Calculated properties

[rev-vdW-DF2] MoReSe4, free-standing 2D crystal, uniaxial strain ε_xx = +1.5%, x ∥ shortest lattice vector: E_vac − E_F = 4.45 eV